compound; symmetry; case; functional; volume [Å³/atom]
Cu3AgRu2; Amm2, No. 38; -1.5% uniaxial deformation along [001]; HSE06; 13.5